First-principles data

bare Si(100), with buckled dimers (p(2×2)), surface Si atom (bonded to 3 Si, and to O of the adsorbate; 0.4 Å below the adsorbate-free surface's top heavy atom) beside intact adsorbed EtCOOH, coverage 0.85 per nm² | HSE06 ΔSCF on r²SCAN+rVV10 geometries | core-level Si 2p3/2 binding energy (from the vacuum level of the adsorbate-free surface, calibrated to one measured line): 104.71 eV | core-level Si 2p3/2 binding-energy shift (relative to the substrate's own line): 0.41 eV